formula, case, theory, result
gaseous ScI2, -, PBE0-D3(BJ), "μ 2.24 D; energy of the highest occupied molecular orbital -5.70 eV; theoretical HOMO-LUMO separation 2.96 eV; zero-point correction 3.0 kJ/mol; standard molar entropy at 298 K 336 J/(mol K); strongest infrared absorption peak, harmonic wavenumber 328 cm⁻¹"
gaseous AsO2F, name: fluorodioxoarsenic, ωB97M-V without VV10//ωB97X-D3(BJ), dipole moment μ 0.61 D
pair of neutral C and Pd atoms in vacuum, "positive sign corresponds to δ+ on Pd, lowest electronic state obtained", scalar-relativistic r2SCAN, dipole moment at a separation of 0.45 Å 0.00 D; dipole moment at a separation of 0.5 Å -0.24 D; dipole moment at a separation of 0.6 Å -2.08 D; dipole moment at a separation of 0.7 Å -4.57 D; dipole moment at a separation of 0.8 Å -4.08 D; dipole moment at a separation of 0.9 Å -3.54 D
gaseous Sn(tBu)(NMe2)3, -, PBE0-D3(BJ), "μ 1.41 D; energy of the highest occupied molecular orbital -5.60 eV; theoretical HOMO-LUMO separation 5.29 eV; zero-point correction 959.7 kJ/mol; standard molar entropy at 298 K 632 J/(mol K); strongest infrared absorption peak, harmonic wavenumber 2941 cm⁻¹"
gaseous C2H3, name: vinyl radical, ωB97M-V without VV10//ωB97X-D3(BJ), dipole moment μ 0.71 D
pair of neutral H and B atoms in vacuum, "positive sign corresponds to δ+ on B, lowest electronic state obtained", scalar-relativistic r2SCAN, dipole moment at a separation of 0.05 Å 0.00 D; dipole moment at a separation of 0.07 Å 0.02 D; dipole moment at a separation of 0.1 Å 0.07 D; dipole moment at a separation of 0.125 Å 0.16 D; dipole moment at a separation of 0.15 Å 0.29 D; dipole moment at a separation of 0.2 Å 0.56 D
gaseous Nb(OH), name: hydroxoniobium, ωB97M-V without VV10//ωB97X-D3(BJ), dipole moment μ 1.44 D
gaseous [LaCl3]2, -, PBE0-D3(BJ), "μ 0.00 D; energy of the highest occupied molecular orbital -9.09 eV; theoretical HOMO-LUMO separation 6.52 eV; zero-point correction 16.0 kJ/mol; standard molar entropy at 298 K 531 J/(mol K); strongest infrared absorption peak, harmonic wavenumber 332 cm⁻¹"
gaseous C2F, name: fluoroethynyl radical, ωB97M-V without VV10//ωB97X-D3(BJ), dipole moment μ 2.50 D
pair of neutral Sn and Xe atoms in vacuum, "positive sign corresponds to δ+ on Xe, lowest electronic state obtained", scalar-relativistic r2SCAN, dipole moment at a separation of 0.8 Å -0.87 D; dipole moment at a separation of 0.9 Å 0.42 D; dipole moment at a separation of 1 Å 1.90 D; dipole moment at a separation of 1.1 Å 2.83 D; dipole moment at a separation of 1.2 Å 3.41 D; dipole moment at a separation of 1.3 Å 3.81 D
gaseous MoO(NMe2)2, name: bis(dimethylamido)oxomolybdenum, ωB97M-V without VV10//ωB97X-D3(BJ), dipole moment μ 3.54 D
gaseous CdI2, name: cadmium diiodide, ωB97M-V without VV10//ωB97X-D3(BJ), dipole moment μ 0.01 D
gaseous Fe(dmbd), "name: (2,3-dimethylbutadiene)iron", ωB97M-V without VV10//ωB97X-D3(BJ), dipole moment μ 1.13 D
gaseous Hf(OSiCl(OSiH3)2)Cl3, -, ωB97X-D3(BJ), μ 1.24 D
gaseous HfCp2(NH2), name: amidobis(cyclopentadienyl)hafnium, ωB97M-V without VV10//ωB97X-D3(BJ), dipole moment μ 0.14 D
gaseous BCl2(NH2), -, PBE0-D3(BJ), "μ 2.74 D; energy of the highest occupied molecular orbital -8.61 eV; theoretical HOMO-LUMO separation 8.22 eV; zero-point correction 89.5 kJ/mol; standard molar entropy at 298 K 294 J/(mol K); strongest infrared absorption peak, harmonic wavenumber 1090 cm⁻¹"
gaseous SiH3OC(CF3)(CHC(CF3)(O)), -, PBE0-D3(BJ), "molecular dipole moment 0.82 D; HOMO level -8.46 eV; theoretical HOMO/LUMO gap, ΔE(H-L) 5.50 eV; vibrational zero-point energy 244.7 kJ/mol; standard molar entropy at 298 K 498 J/(mol K)"
pair of neutral Mg and Rb atoms in vacuum, "positive sign corresponds to δ+ on Rb, lowest electronic state obtained", scalar-relativistic r2SCAN, dipole moment at a separation of 0.5 Å 2.96 D; dipole moment at a separation of 0.6 Å 2.11 D; dipole moment at a separation of 0.7 Å 2.08 D; dipole moment at a separation of 0.8 Å 3.61 D; dipole moment at a separation of 0.9 Å 3.59 D; dipole moment at a separation of 1 Å 3.49 D
gaseous SiH(CH3)3, -, ωB97X-D3(BJ), μ 0.64 D
gaseous AsOBr2, name: dibromooxoarsenic, ωB97M-V without VV10//ωB97X-D3(BJ), dipole moment μ 2.20 D
gaseous GeMe3(CF3), -, PBE0-D3(BJ), "μ 3.06 D; energy of the highest occupied molecular orbital -8.55 eV; theoretical HOMO-LUMO separation 8.19 eV; zero-point correction 325.7 kJ/mol; standard molar entropy at 298 K 436 J/(mol K); strongest infrared absorption peak, harmonic wavenumber 1111 cm⁻¹"
gaseous GeMe3(vinyl), name: trimethyl(vinyl)germane, ωB97M-V without VV10//ωB97X-D3(BJ), dipole moment μ 0.19 D
gaseous MoO(NH2), name: amidooxomolybdenum, ωB97M-V without VV10//ωB97X-D3(BJ), dipole moment μ 3.37 D
gaseous C12H28GeO4 (SMILES CC(C)[O][Ge]([O]C(C)C)([O]C(C)C)[O]C(C)C), "from the crystal with space group I41/a, 2 formula units per primitive cell", rev-vdW-DF2, μ 0.16 D; lowest harmonic frequency ω_min 16 cm⁻¹; ⟨Ge–O⟩ 1.775 angstrom
gaseous SiCl4, -, ωB97X-D3(BJ), μ 0.01 D
gaseous RhH(acac)(OH), acac: acetylacetonate, ωB97X-D3(BJ), μ 4.37 D
gaseous MoCp2(OMe), name: bis(cyclopentadienyl)(methoxo)molybdenum, ωB97M-V without VV10//ωB97X-D3(BJ), dipole moment μ 1.98 D
gaseous WO(HCOO)Cl3, -, ωB97X-D3(BJ), μ 1.74 D
gaseous [AlH2(SH)]2, -, PBE0-D3(BJ), "μ 1.84 D; energy of the highest occupied molecular orbital -8.32 eV; theoretical HOMO-LUMO separation 7.38 eV; zero-point correction 128.9 kJ/mol; standard molar entropy at 298 K 354 J/(mol K); strongest infrared absorption peak, harmonic wavenumber 708 cm⁻¹"
an isolated pair of neutral Si and Fe atoms, "lowest electronic state found, positive if the Fe end is positive", scalar-relativistic r2SCAN, dipole moment at a separation of 0.2 Å -4.10 D; dipole moment at a separation of 0.25 Å -3.09 D; dipole moment at a separation of 0.3 Å -0.98 D; dipole moment at a separation of 0.35 Å -0.70 D; dipole moment at a separation of 0.4 Å -0.67 D; dipole moment at a separation of 0.45 Å -1.19 D
pair of neutral O and Pb atoms in vacuum, "positive sign corresponds to δ+ on Pb, lowest electronic state obtained", scalar-relativistic r2SCAN, dipole moment at a separation of 0.5 Å 2.18 D; dipole moment at a separation of 0.6 Å 2.67 D; dipole moment at a separation of 0.7 Å -1.02 D; dipole moment at a separation of 0.8 Å -1.01 D; dipole moment at a separation of 0.9 Å -0.95 D; dipole moment at a separation of 1 Å -0.78 D
gaseous AlCl3(NH3), -, PBE0-D3(BJ), "μ 6.13 D; energy of the highest occupied molecular orbital -8.55 eV; theoretical HOMO-LUMO separation 7.36 eV; zero-point correction 116.3 kJ/mol; standard molar entropy at 298 K 368 J/(mol K); strongest infrared absorption peak, harmonic wavenumber 713 cm⁻¹"